| crystal | symmetry | case | method | remark | result |
|---|---|---|---|---|---|
| Mn4CuS8 | F-43m | (001)-oriented surface, thickness t = 13.8 Å | HSEsol | not the ground state | maximum local spin moment 3.781 Bohr magnetons |
| zircon-type ScVO4 | I41/amd | Se substituting for V, 1 in 6 | PBEsol | doubtful | energy of substitution 7.50 eV |